In3Ga2AlP6 (indium gallium aluminum phosphide) (Cm), +2.25% biaxial strain in the (001) plane, other dimensions held by DFT-LDA → average electron effective mass 0.08 m_0
Sn2AlTaO6 (tin aluminum tantalum oxide) (P4/mmm) by mBJ (remark: doubtful) → average electron effective mass 0.52 m_0